Calculations on orthorhombic SnCo2Hf2 (space group Cmmm) with r²SCAN yield a states at the Fermi level per eV per atom of its element (Hf 5d) of 0.55, a states at the Fermi level per eV per atom of its element (Co 3d) of 0.51, a states at the Fermi level per eV per atom of its element (Sn 5s) of 0.053 and a states at the Fermi level per eV per atom of its element (Sn 5p) of 0.33.